Simulation summary

layered hexagonal AlN | PBE (remark: doubtful: it includes the strain energy of another functional's geometry) | formation energy from the elements -1.3 eV/atom; vs experiment: AlN (P63mc): formation enthalpy = -76.1 kcal/mol (298 K, dissociation pressure)
YInN2 (space group P4/mmm) | PBEsol | formation energy from the elements -0.8 eV/atom
Li2BaCaH6 (space group Fm-3m, cubic) | MACE-MPA-0 (machine-learned potential) | formation energy from the elements -0.5 eV/atom
IrCu5 (space group C2/m, monoclinic) | PBEsol | formation energy from the elements 0.1 eV/atom
W3MoTeSe7 (space group Pm, monoclinic) | PBE+D3(BJ) | formation energy from the elements -0.4 eV/atom
TaNbN2 (space group P-3m1, trigonal) | MACE-MPA-0 (machine-learned potential) | formation energy from the elements -1.0 eV/atom
CdGe3S4 (space group R3m, rhombohedral) | PBE | formation energy from the elements -0.4 eV/atom
ScInN2 (space group P2/m) | PBE (remark: doubtful: it includes the strain energy of another functional's geometry) | formation energy from the elements -0.7 eV/atom
Zn2PBr (space group R3m, rhombohedral), ultrathin sheet, layer count 1 | PET-OMAD-S+D3(BJ) (machine-learned potential) | formation energy from the elements -0.3 eV/atom
HfTi2N3 (space group P-3m1) | PBE | formation energy from the elements -1.7 eV/atom
Fe3Ag (space group Pm-3m, cubic) | MACE-MPA-0 (machine-learned potential) | formation energy from the elements 0.3 eV/atom
In2GaAlP4 (space group Cm, monoclinic) | r2SCAN+D4 | formation energy from the elements -0.5 eV/atom